Simulation summary

cubic HgPd<sub>3</sub>H in Pm-3m, cubic; r²SCAN; reflectance at a wavelength of 450 nm: 51 %; reflectance at a wavelength of 550 nm: 54 %; reflectance at a wavelength of 633 nm: 59 %; reflectance at a wavelength of 650 nm: 59 %
orthorhombic Cu<sub>2</sub>Rh<sub>2</sub>La<sub>3</sub>Ge<sub>4</sub> in Immm, orthorhombic; r²SCAN; reflectance at a wavelength of 450 nm: 41 %; reflectance at a wavelength of 550 nm: 43 %; reflectance at a wavelength of 633 nm: 47 %; reflectance at a wavelength of 650 nm: 47 %
orthorhombic CoTmGe<sub>2</sub> in Cmcm, orthorhombic; r²SCAN; reflectance at a wavelength of 450 nm: 41 %; reflectance at a wavelength of 550 nm: 38 %; reflectance at a wavelength of 633 nm: 42 %; reflectance at a wavelength of 650 nm: 43 %
orthorhombic dinickel boride in Pnma, orthorhombic; r²SCAN; reflectance at a wavelength of 450 nm: 49 %; reflectance at a wavelength of 550 nm: 54 %; reflectance at a wavelength of 633 nm: 59 %; reflectance at a wavelength of 650 nm: 58 %
rhombohedral Ga<sub>3</sub>Sc in R-3m, rhombohedral; r²SCAN; reflectance at a wavelength of 450 nm: 68 %; reflectance at a wavelength of 550 nm: 69 %; reflectance at a wavelength of 633 nm: 69 %; reflectance at a wavelength of 650 nm: 69 %
cubic GaNiCoTi in F-43m, cubic; r²SCAN; reflectance at a wavelength of 450 nm: 45 %; reflectance at a wavelength of 550 nm: 53 %; reflectance at a wavelength of 633 nm: 57 %; reflectance at a wavelength of 650 nm: 56 %
hexagonal AlSc<sub>4</sub>N<sub>2</sub>S in P-6m2, hexagonal; r²SCAN; reflectance at a wavelength of 450 nm: 38 %; reflectance at a wavelength of 550 nm: 41 %; reflectance at a wavelength of 633 nm: 39 %; reflectance at a wavelength of 650 nm: 39 %
orthorhombic Zn<sub>2</sub>AgMg<sub>8</sub> in Immm, orthorhombic; r²SCAN; reflectance at a wavelength of 450 nm: 83 %; reflectance at a wavelength of 550 nm: 81 %; reflectance at a wavelength of 633 nm: 80 %; reflectance at a wavelength of 650 nm: 80 %
tetragonal Sn<sub>3</sub>Ru<sub>4</sub>Mg in I4/mmm, tetragonal; r²SCAN; reflectance at a wavelength of 450 nm: 42 %; reflectance at a wavelength of 550 nm: 50 %; reflectance at a wavelength of 633 nm: 44 %; reflectance at a wavelength of 650 nm: 43 %
rhombohedral Bi<sub>2</sub>In<sub>2</sub>Pd<sub>3</sub> in R-3m, rhombohedral; r2SCAN+rVV10; reflectance at a wavelength of 450 nm: 47 %; reflectance at a wavelength of 550 nm: 54 %; reflectance at a wavelength of 633 nm: 56 %; reflectance at a wavelength of 650 nm: 56 %
tetragonal Ga<sub>2</sub>InLa<sub>3</sub> in P4/mmm, tetragonal; r²SCAN; reflectance at a wavelength of 450 nm: 60 %; reflectance at a wavelength of 550 nm: 63 %; reflectance at a wavelength of 633 nm: 58 %; reflectance at a wavelength of 650 nm: 58 %
orthorhombic Rh<sub>5</sub>SrP<sub>3</sub> in Cmcm, orthorhombic; r²SCAN; reflectance at a wavelength of 450 nm: 50 %; reflectance at a wavelength of 550 nm: 54 %; reflectance at a wavelength of 633 nm: 53 %; reflectance at a wavelength of 650 nm: 53 %